First-principles data

crystal; symmetry; system; method; remark; γ_surf [J/m^2]
Ta5Fe; P4/mmm; (101) surface, 6.0 Å film; PBEsol; -; 2.96
Zr5Fe4Co; P4/mmm; (110) surface, 8.8 Å film; HSE06; doubtful: it includes the strain energy of another functional's geometry; 1.71